DFT results

formula & space group & case & theory & remark & result \\
\hline
Sn2Fe2Ag4Se7S & Pm & - & GGA-PBEsol & not the ground state & average distance between Se and its 4 nearest neighbours 2.551 Å; average distance between S and its 4 nearest neighbours 2.428 Å \\
RhTi2 & Cmcm & V_Ti (q = 0) defect (next to 6 Rh and 8 Ti), 36-atom cell & r²SCAN & - & density of states within about 0.4 eV of the Fermi energy 0.846 states/eV per atom \\
CdSiP2 & I-42d & (110) face, 14.0 Å film & HSE & - & average nearest-neighbor distance 2.306 Å; height difference between the highest and lowest nuclei in the film 13.05 Å; minimum distance between any two atoms 2.129 Å \\
CsO3Cl & R3m & - & AM05 & - & theoretical band gap Eg 4.95 eV \\
Zn2Mg2S3Te & Cm & - & GGA-PBEsol & - & shear modulus (VRH average) 21.55 GPa; Young's modulus (Voigt–Reuss–Hill average) 57.59 GPa; Poisson's ratio (Voigt–Reuss–Hill average) 0.336; polycrystalline P-wave velocity 4.887 km/s; polycrystalline shear wave velocity 2.430 km/s \\
TiBaO3 & C2221 & Na_Ba defect (site 2 of 2), 1 in 6 & PBEsol+U & - & net magnetic moment of the simulation cell (spin only) 0.998 μ_B; maximum spin magnetic moment on a single atom 0.443 μ_B \\
AlAgCo2 & P-6m2 & (11-20) face, 6.7 Å film & r²SCAN & - & average nearest-neighbor distance 2.454 Å; height difference between the highest and lowest nuclei in the film 5.744 Å; minimum distance between any two atoms 2.318 Å \\
ZrPtAl & P-62c & Pd substituting for Pt (next to 6 Al and 3 Zr), 1 in 12 & GGA-PBEsol & - & density of states within about 0.4 eV of the Fermi energy 0.476 states/eV per atom \\